1. Nb5MoC6 (niobium molybdenum carbide) [Cmcm, #63]: r2SCAN meta-GGA shear modulus μ 199 GPa, Young modulus 494 GPa
2. intermetallic ZrAg3 [I4/mmm, #139]: r2SCAN meta-GGA shear modulus μ 32 GPa, Young modulus 89 GPa